First-principles data

orthorhombic Cr2SiO4 (No. 70), (010) facet, terminated by CrO2 over Si, from the bulk band edges by HSE06 -> ionisation energy 6.73 eV
cubic zinc beryllium selenide ZnBe3Se4 (No. 215), Zn-on-Se antisite by DD-RSH-CAM -> transition level ε(-1/-2) measured from the VBM 3.93 eV, transition level ε(-1/-2) measured down from the CBM 0.06 eV
wurtzite AlN (P63mc), B on Al's site next to a vacancy of Al by r2SCAN (remark: B_Al–v_Al can rearrange into a lower defect) -> lowest energy found at a separation of 4.37 Å relative to the nearest-neighbor pair (charge state -3) 0.34 eV
tetragonal Zn5TeSe4 (No. 119), Zn-site vanadium, site 4e at 0 0 0.19 by r2SCAN with HSE06 band edges -> transition level ε(+1/0) measured from the VBM 1.06 eV, donor ionization energy (+1/0) 1.01 eV
CdZnTe2 (P-4m2), F on Te's site, in the growth that favours it most by r2SCAN+rVV10 with HSE06 band edges -> energy of formation for net charge +1 with the electron chemical potential at the VBM 0.66 eV, energy of formation for net charge 0 with the electron chemical potential at the VBM 2.02 eV, energy of formation for net charge -1 with the electron chemical potential at the VBM 2.71 eV, energy of formation for net charge -2 with the electron chemical potential at the VBM 5.09 eV
BaPt2S3 (P41212), K on Ba's site, in the growth that favours it most by r2SCAN with HSE06 band edges -> defect formation energy E^f for a mid-gap Fermi level -0.04 eV
HoCu4Ag (F-43m), (110) surface, ending in HoCu2Ag over 2 Cu by r2SCAN -> vacuum work function 3.40 eV
Sr3GeO5 (P4/ncc), Al on Ge's site by r2SCAN with HSE06 band edges (remark: further charges may be stable) -> acceptor ionization energy (0/-1) 1.08 eV, transition level ε(0/-1) measured down from the CBM 3.54 eV
orthorhombic Ca-Ni-Sn compound Ca2NiSn6 (No. 38), (011) facet, terminated by Sn over Sn and Ni and, on the other side, terminated by Sn over Ca and Sn by r2SCAN -> avg. surface energy γs 0.68 J/m², mean surface stress (fxx + fyy)/2 (tension positive) 1.0 N/m
tetragonal titanium tantalum carbide TiTaC2 (No. 123), Cu in dilute solid solution by r2SCAN (remark: it replaces C) -> enthalpy of dissolution per solute atom at saturation 2.33 eV, solute misfit volume 8.2 Å³ per solute atom
CoNbO4 (C2/m), (001) surface, ending in 2 O over Co by r2SCAN+U -> surface formation energy 1.21 J/m²
NaLaNiWO6 (P21/m), (100) surface, ending in 2 O over O and Na, from the bulk band edges by r2SCAN+U -> ionisation energy 6.45 eV
cubic calcium scandium oxide CaSc2O4 (No. 227), O-site Cl, in the growth that favours it most by r2SCAN with HSE06 band edges (remark: further charges may be stable) -> energy of formation for net charge +1 with the electron chemical potential at the VBM -3.30 eV
cubic Y2O3 (No. 206), Y-site Mg, site 24d at 0.28 0 0.25 by DD-RSH-CAM (remark: further charges may be stable) -> emission FWHM at 300 K for electron capture in charge state 0 0.74 eV
orthorhombic Li3BS3 (No. 62), B-site Si by r2SCAN with HSE06 band edges -> number of singly occupied orbitals in the +1 charge state 0.00, number of singly occupied orbitals in the 0 charge state 1, number of singly occupied orbitals in the -1 charge state 0.00
3R-MoS2 (No. 160), S-site F, site 3a at 0 0 0.42 by DD-RSH-CAM -> zero-phonon transition energy for electron capture by the q = +1 defect 0.82 eV, reorganization energy for electron capture by the q = +1 defect 0.30 eV, mean energy of the phonons coupled to electron capture by a center of charge +1 16 meV, lower-bound estimate of the Huang–Rhys parameter S for electron trapping in charge state +1 18.8, classical ΔEb for nonradiative electron capture at charge +1 0.23 eV, PL band maximum ħω_max for radiative capture of a CBM electron in charge state +1 0.52 eV
cubic nickel cadmium nitride Ni3CdN (No. 221), (100) facet, terminated by Ni2N over NiCd by r2SCAN -> vacuum work function 4.95 eV
hexagonal La3AuSiS7 (No. 173), (11-20) facet, terminated by La over S, La and 2 S by r2SCAN -> shift of the outer La atoms toward the vacuum, relative to the slab midplane -0.30 Å
Ag2CdSiTeSe3 (Cm), P on Si's site by r2SCAN+rVV10 with HSE06 band edges (remark: further charges may be stable) -> transition level ε(+1/-1) measured from the VBM 0.85 eV, transition level ε(+1/-1) measured down from the CBM 0.36 eV
trigonal potassium iridium fluoride K2IrF6 (No. 164), (10-10) facet, terminated by KF over 2 F by r2SCAN -> surface formation energy 0.24 J/m²
wurtz-kesterite Li2CoSnS4, (010) facet, terminated by S over LiCoS by r2SCAN -> surface formation energy 0.46 J/m²
La5RuSn2 (Pbam), (010) surface, ending in La over Sn by r2SCAN -> mean of the two principal surface stresses (tension positive) 0.3 N/m
hexagonal Gd-Cd compound GdCd2 (No. 191), (0001) facet, terminated by Gd over 2 Cd and, on the other side, terminated by 2 Cd over Gd by r2SCAN -> avg. surface energy γs 0.95 J/m², mean surface stress (fxx + fyy)/2 (tension positive) 0.2 N/m
Ca0.5Y0.5VO3 (Pnma), random alloy by r2SCAN+U -> average nearest-neighbor distance d(Ca–O) 2.49 Å, average nearest-neighbor distance d(Y–O) 2.42 Å